DFT results

ScInGaN₃ (P3m1), at 3 GPa / WC / volume per atom: 10.9 Å3/atom
TiTa₂VC₂ (Pm) / PET-OMAD-S (machine-learned potential) / volume per atom: 12.6 Å3/atom
Ba2SrAs2 (P-3m1), +0.75% biaxial strain in the (0001) plane / DFT (r2SCAN) / volume per atom: 36.9 Å3/atom
InHOS (P21/m) / DFT (r2SCAN) / volume per atom: 15.7 Å3/atom